Calculated properties

Within r2SCAN+rVV10, TaSb₃S₈ (space group R3̄m, no. 166) is found to have an interband ε2 (0.5 eV) of 29, an interband ε2 (0.75 eV) of 6.6, an interband ε2 (1 eV) of 8.9, an interband ε2 (1.25 eV) of 1.1, an interband ε2 (1.5 eV) of 2.5 and an interband ε2 (2 eV) of 3.7.
Within r2SCAN+rVV10, CdS (space group R3m, no. 160) is found to have an electrons per atom (filled shells, Cd 4d) of 10, a band centre from the valence band top (filled shells, Cd 4d) of -7.55 eV, an electrons per atom (filled shells, S 3p) of 5.2 and a band centre from the valence band top (filled shells, S 3p) of -2.02 eV.
Within r2SCAN, MgPtNpO6 (space group P-31c) is found to have an electron mass (in the ab plane) of 3.9 m_e and an electron mass (along c) of 37 m_e.
Within r2SCAN, Mo2Rh6Pt (space group C2/m) is found to have an interband ε2 (3 eV) of 26 and an interband ε2 (5 eV) of 5.7.
SrV₇O₁₂ (space group C2/m, no. 12) was studied in r2SCAN+U, where its plasma frequency equals 0.78 eV, its rms Fermi velocity equals 1.23 ×10⁵ m/s, its resistivity times mean free path equals 111 ×10⁻¹⁶ Ω m², its lowest plasma frequency equals 0.38 eV, its highest plasma frequency equals 1.12 eV and its resistivity times mean free path along best axis equals 60.9 ×10⁻¹⁶ Ω m².
Within r2SCAN+rVV10, Tl2SnBr6 (space group I4/m) is found to have a formation energy of -0.90 eV/atom.
Sc₂Ti₂O₅Se₂ (space group I4/mmm, no. 139) was studied in r2SCAN, where its bulk over shear modulus equals 1.19, its longitudinal sound speed equals 4.87 km/s, its transverse sound speed equals 3.07 km/s, its mean sound speed equals 3.38 km/s, its Debye temperature equals 403 K and its minimum lattice thermal conductivity equals 0.99 W/(m K).
BaIr4As12 (space group Im-3) was studied in r2SCAN, where its colour CIELAB (L*) equals 71, its colour CIELAB (a*) equals -4, its colour CIELAB (b*) equals -6 and its colour CIELAB (C*) equals 7.
C₇H₅N (space group Pc, no. 7) was studied in r2SCAN+rVV10, where its formation energy equals 0.20 eV/atom.
Within r2SCAN, Ba₂CaMg₃Sn₄ (space group P4̄m2, no. 115) is found to have a states at the Fermi level per eV per atom of its element (Ba 5d) of 0.24, a states at the Fermi level per eV per atom of its element (Ca 3d) of 0.39, a states at the Fermi level per eV per atom of its element (Sn 5s) of 0.023 and a states at the Fermi level per eV per atom of its element (Sn 5p) of 0.56.
K2CuFe(CN)6 (space group C2/m) was studied in r2SCAN, where its mean Bader basin volume (K) equals 22.9 Å³, its mean Bader basin volume (Cu) equals 9.4 Å³, its mean Bader basin volume (Fe) equals 7.8 Å³, its mean Bader basin volume (C) equals 10.8 Å³ and its mean Bader basin volume (N) equals 20.0 Å³.
Within r2SCAN+U, BaUMoO₆ (space group C2/c, no. 15) is found to have a field gradient Vzz (Ba) of -6.53 ×10²¹ V/m², a field gradient's asymmetry (Ba) of 0.11, a quadrupole coupling size (Ba) of 37.3 MHz, a highest NQR line (Ba) of 18.7 MHz, a field gradient Vzz (Mo) of -9.92 ×10²¹ V/m² and a field gradient's asymmetry (Mo) of 0.07.
BaSbS₂F (space group P1̄, no. 2) was studied in r2SCAN+rVV10, where its elastic constant (C24) equals 0.4 GPa, its elastic constant (C25) equals 1.2 GPa, its elastic constant (C26) equals 0.3 GPa, its elastic constant (C34) equals 0.6 GPa, its elastic constant (C35) equals 6.2 GPa and its elastic constant (C36) equals 0.5 GPa.
Within r2SCAN, Ca₅Zn₄Al (space group P4/mmm, no. 123) is found to have an absorption of a small sphere in water (400 to 700 nm) of 28 μm²/μm³ and an absorption of a small sphere in water (700 to 1350 nm) of 8.3 μm²/μm³.
IrTe₆Cl₃ (space group R3̄c, no. 167) was studied in r2SCAN+rVV10, where its field gradient Vzz (Te) equals 57.9 ×10²¹ V/m², its field gradient's asymmetry (Te) equals 0.57, its field gradient Vzz (Cl) equals -9.15 ×10²¹ V/m², its field gradient's asymmetry (Cl) equals 0.09, its quadrupole coupling size (Cl) equals 18.1 MHz and its highest NQR line (Cl) equals 9.05 MHz.
Within r2SCAN, BaAgZn₂Ga (space group Imm2, no. 44) is found to have an elastic constant (C11) of 96.9 GPa, an elastic constant (C12) of 18.3 GPa, an elastic constant (C13) of 43.1 GPa, an elastic constant (C22) of 93.8 GPa, an elastic constant (C23) of 41.0 GPa and an elastic constant (C33) of 71.0 GPa.